Computed values

rigid-ion Morse (force field) predicts that Ba2Si3O8 (C2/m) has a lowest zone-center optical phonon frequency (negative if imaginary) of -40.09 cm-1. DFT (r2SCAN) predicts that TiRuCo2Si5 (P3m1) has a formation energy from the elements of -0.43 eV per atom.